{"formula": "cubic BeGaNi2", "sg": "Fm-3m", "xc": "r2SCAN", "mean atomic volume [Å3/atom]": 10.5}
{"formula": "rhombohedral Li2PtSi2", "sg": "R-3m", "xc": "r2SCAN", "mean atomic volume [Å3/atom]": 12.8}
{"formula": "orthorhombic RbCdF3 (rubidium cadmium trifluoride)", "sg": "Cmmm", "xc": "r2SCAN", "mean atomic volume [Å3/atom]": 17.3}
{"formula": "orthorhombic BBr4K", "sg": "Pnna", "xc": "r2SCAN", "mean atomic volume [Å3/atom]": 31.5}
{"formula": "SrMg3Ge", "sg": "I4mm", "xc": "r2SCAN", "mean atomic volume [Å3/atom]": 26.0}
{"formula": "orthorhombic Cl2I2Ta", "sg": "Immm", "xc": "optB86b-vdW", "mean atomic volume [Å3/atom]": 30.0}
{"formula": "monoclinic CN4ThZr", "sg": "Pm", "xc": "r2SCAN", "mean atomic volume [Å3/atom]": 17.0}
{"formula": "tetragonal HoO2SbTh", "sg": "I4mm", "xc": "r2SCAN", "mean atomic volume [Å3/atom]": 19.6}